Computed values

Cr3RuO6(10-1) surface (space group C2, no. 5)
functional: r²SCAN
ionization potential: 4.77 eV